## ordered CdTe0.75Se0.25 in P-43m
DFT-PBEsol results
mass per unit volume: 5.793 g/cm^3
average distance from each atom to its closest neighbor: 2.721 angstrom
lattice parameter a: 6.393 angstrom
mean separation ⟨d⟩ between tellurium and its 4 closest neighbors: 2.802 angstrom
mean separation ⟨d⟩ between selenium and its 4 closest neighbors: 2.672 angstrom